Computed values

Crystal, Space group, System, Functional, Remark, Result
Hf2IClBr4, Pm, -, MGGAC, -, theoretical minimum direct energy gap 0.562 eV
GeSi2C2Sn, P3m1, +1.8% shear strain between [1-100] and [11-20], GGA-PBEsol, -, density of states N(E) averaged over approximately E_F ± 0.2 eV 0.167 states/eV per atom; (ρλ)_avg over directions 29.14 10⁻¹⁶ Ω m²; strain energy 0.556 meV atom⁻¹; shearing stress 0.900 GPa
MgZn2STe2, Imm2, -, r2SCAN meta-GGA, -, a 4.218 angstrom; lattice constant b 4.262 angstrom; c 17.81 angstrom; density 4.588 g cm⁻³; nearest-neighbor distance averaged over all atoms 2.537 angstrom; mean nearest-neighbour (NN) distance of tellurium for a coordination number of 4 2.659 angstrom
Pb3SnSe2S2, C2/m, -, WC, doubtful: it includes the strain energy of another functional's geometry, mixing enthalpy with respect to C2/m Pb3SnS4 and C2/m Pb3SnSe4 6.487 meV atom⁻¹